Computed values

formula & symmetry & system & theory & remark & result \\
\hline
monoclinic zirconium(IV) oxide & P2$_{1}$/c, monoclinic & germanium–magnesium defect pair ($\mathrm{Ge_{Zr}}$–$\mathrm{Mg_{Zr}}$), charge -1, spin 1/2, about C1 symmetry, nucleus: Mg with 6 O at 2.07 to 2.32 Å, part of the defect, 2.91 Å from the atom with the most spin & HSE & this charge is never the stable one & ²⁵Mg quadrupolar coupling constant C$_{Q}$ 8.43 MHz; η$_{Q}$ 0.46; integrated spin magnetization in the atom's Voronoi volume 0.002 electrons \\
Ga-Zn-O in the amorphous phase (Ga:Zn at. ratio 2:1) & - & O atom (bonded to 3 Ga; 2.55 Å from the defect) at an O vacancy holding one H (charge -1; as H on metal; the missing O was bonded to 2 Ga and 1 Zn; nearest metals Zn at 1.8 Å, Ga at 1.8 Å, Ga at 2.4 Å, Ga at 3.0 Å and Ga at 3.2 Å) & LAK on r2SCAN geometries & such values missed their lab check; a learned potential made the glass; it may ionize in a larger cell; metals trap two of the electrons & ¹⁷O quadrupolar coupling constant C_Q 3.86 MHz \\
an O vacancy near the interface of orthorhombic Hf0.5Zr0.5O2(100) on amorphous SiO2 & - & 5.7 Å into the amorphous SiO2 from interface 1 & TASK & one site in one model; shallow levels aren't counted; includes a wider rearrangement of the stack & stable charge q for E$_{F}$ at the VBM of orthorhombic Hf$_{0.5}$Zr$_{0.5}$O$_{2}$ 2 e; stable charge state (E$_{F}$ at CBM of orthorhombic Hf$_{0.5}$Zr$_{0.5}$O$_{2}$) 0.00 e \\
aqueous [MoO3(C6H5O3)(OH)]²⁻ & - & distorted octahedral, singlet, ligand bound by 1 carbonyl O and 1 phenolic O; ligand, in any protonation state: maltolate & ωB97M-V/SMD//B3LYP-D4 with no outer waters & - & IAO net charge q(Mo) 1.80 e; intrinsic atomic orbital charge on the maltolate ligand -0.62 e; q$_{IAO}$(OH ligand) -0.65 e; average net charge per oxo ligand from IAO population analysis -0.84 e; net atomic charge of the most positive H from IAO population analysis 0.364 e \\
hafnium zirconate & Pc, monoclinic & tungsten substitutional on hafnium ($\mathrm{W_{Hf}}$), polar orthorhombic phase, Hf and Zr in alternate (001) planes, charge +1, spin 1/2, about C1 symmetry, nucleus: W with 7 O at 1.93 to 2.21 Å, part of the defect and with the most spin & DD-PBE0 on HSE06 geometries & transition-metal guests' couplings missed their lab check; much of the isotropic part may be the PAW potential's error; the PAW potential made test molecules' isotropic parts too large; the orbital term is left out, and may be large; the isotropic part lacks core polarization & ¹⁸³W isotropic hyperfine coupling constant -192 MHz \\
Si-doped GaP (F-43m, 6.25% of P sites substituted, 1.5×10²¹ cm⁻³) & - & periodically repeated neutral dopants, lattice constants fixed at the undoped r2SCAN values, no SOC & TASK on r2SCAN geometries & not checked against measurements & L-valley energy relative to the conduction band minimum in the undoped host 0.239 eV; L-valley energy shift with respect to the CB edge due to doping 0.005 eV; energy separation of the Γ valley from the lowest conduction band minimum in the undoped crystal 0.808 eV; doping-induced shift of the Γ valley relative to the conduction band edge 0.082 eV \\
NF$_{3}$ adsorbed on the hydroxylated monoclinic HfO$_{2}$ (001) surface (7.6 bridging OH/nm²) & - & not dissociated, surface concentration 0.95E14 cm-2 & RPBE-D3//r2SCAN+rVV10 & not checked against measurements; at best metastable, as a reacted form is lower in r2SCAN+rVV10 & adsorption energy E$_{ads}$ (negative = exothermic) -0.10 eV \\
solution-phase equilibrium [VO(C$_{6}$H$_{7}$O$_{7}$)(OH)(H$_{2}$O)]⁺ ⇄ [VO(C$_{6}$H$_{6}$O$_{7}$)(OH)(H$_{2}$O)] + H⁺ (solvent: water) & - & ligand, in any protonation state: citrate & r2SCAN-D4/SMD//B3LYP-D4 with no outer waters and a literature proton hydration energy & the same calculation in ωB97M-V/SMD missed its lab check; the method's mean absolute error on like measurements is 4.0 log units & pKa value at 25 °C -6.8 \\
β-ZrF4(100) & - & reaction Zr(OiPr)* + 3 F* → Zr vacancy + ZrF3(OiPr)(g) at a top Zr atom (originally bonded to 6 F), 1.54 nm² cell & ωB97M-V//r2SCAN+rVV10 & not checked against measurements & etch product desorption energy 4.02 eV \\
w-aluminium nitride & - & yttrium–vacancy defect pair ($\mathrm{Y_{Al}}$–$\mathrm{V_{N}}$), charge +2, spin 1/2, about Cs symmetry, nucleus: Al with 4 N at 1.82 to 2.22 Å, 3.82 Å from the atom with the most spin & DD-PBE0 on HSE06 geometries & - & e²qQ/h of ²⁷Al 23.2 MHz; integrated spin magnetization in the atom's Voronoi volume 0.051 electrons \\
zirconium(IV) silicate & I4$_{1}$/amd, tetragonal & aluminum–vacancy defect pair ($\mathrm{Al_{Si}}$–$\mathrm{V_{O}}$), charge +2, spin 1/2, about C1 symmetry, nucleus: Zr with 8 O at 2.11 to 2.31 Å, 2.18 Å from the atom with the most spin & HSE & - & ⁹¹Zr nuclear quadrupole coupling constant (NQCC) -20.8 MHz; η$_{Q}$ 0.42; integrated spin magnetization in the atom's Voronoi volume -0.009 electrons; atomic s spin population ρ$_{s}$ (PAW sphere) -0.002 electrons; p-orbital spin population in the atom's PAW sphere -0.001 electrons; d contribution to the site's PAW-sphere spin magnetisation -0.008 electrons \\
CHF$_{3}$ on clean In$_{0.5}$Ga$_{0.5}$As(110) & - & not dissociated, surface concentration 0.69E14 cm-2 & r2SCAN+rVV10 & the alloy is an ordered stand-in & min. d(F–In), adsorbate F to surface In 2.69 Å; largest change in C-F bond length on adsorption 0.032 Å; largest change in C-H bond length on adsorption 0.000 Å \\